Σ9 (221)[1-10] symmetric tilt grain boundary in CsCl-type NiAl, 56-site bicrystal, 4.0 Å wide at its narrowest, GBs every 14 Å, 450 eV basis cutoff, strained along the GB normal at 0 K with lateral lattice constants fixed, ε = 0 at the pristine bicrystal length, positive = tensile by PBEsol (remark: a lower structure of the boundary may exist) => axial stress at an applied strain of 18% 21.4 GPa, axial stress at an applied strain of 21% 22.1 GPa, axial stress at an applied strain of 22.5% 22.3 GPa
Ni substituting for W at the Σ9 (114)[1-10] symmetric tilt grain boundary in bcc W, one Ni atom per 0.21 nm² of boundary, pulled along its normal at 0 K with the lateral lattice held, 34-site bicrystal 4.5 Å across at its narrowest with boundaries 13 Å apart, strain counted from the clean bicrystal's length, tension positive by r²SCAN (remark: not fully relaxed) => axial stress at an applied strain of 9.75% 21.9 GPa, axial stress at an applied strain of 10.5% 21.9 GPa, axial stress at an applied strain of 12% 21.3 GPa
interstitial H at the Σ5 (310)[001] symmetric tilt grain boundary in bcc Mo, one H atom per 0.31 nm² of boundary, pulled along its normal at 0 K with the lateral lattice held, 52-site bicrystal 5.2 Å across at its narrowest with boundaries 13 Å apart, strain counted from the clean bicrystal's length, tension positive by PBEsol => axial stress at an applied strain of 0% -1.3 GPa, axial stress at an applied strain of 3% 10.3 GPa, axial stress at an applied strain of 6% 19.5 GPa, axial stress at an applied strain of 9% 26.4 GPa, axial stress at an applied strain of 12% 27.4 GPa, axial stress at an applied strain of 12.75% 27.6 GPa
Hg substituting for Al at the Σ7 (321)[-111] symmetric tilt grain boundary in fcc Al, 0.30 nm² of GB area per Hg atom, stretched perpendicular to the GB plane at 0 K, in-plane lattice parameters fixed, bicrystal of 52 sites, 4.9 Å minimum width, GBs 14 Å apart, strain measured from the undoped bicrystal length, tension taken as positive by PBEsol (remark: not fully relaxed) => axial stress at an applied strain of 21% 5.6 GPa